With LDA+U, we obtain for BaVI₄ (No. 10) (120° spiral spin structure) a maximum local spin moment of 2.780 μB and a relative energy (FM start = 0) of -0.646 meV per V atom.

With DFT-PBEsol, we obtain for AgNi₂IO₆ (No. 146) (biaxially strained by +2% in the (0001) plane) (remark: not the ground state) a maximum local spin moment of 1.539 μB, an energy relative to the unstrained structure of 6.844 meV per atom and a half-trace of the in-plane stress tensor (compression negative) of 4.765 GPa.